Si, complex of N at an interstitial site and an As substitutional, charge +1, spin 1/2, about C1 symmetry, nucleus: Si with 4 Si at 2.37 to 2.46 Å, 3.3 Å from the atom with the most spin
functional: DD-PBE0 on HSE06 geometries
remark: this charge is never the stable one; the isotropic part lacks core polarization
²⁹Si a_iso: -98.4 MHz
anisotropic ²⁹Si hyperfine constant b (A∥ = a + 2b): -3.63 MHz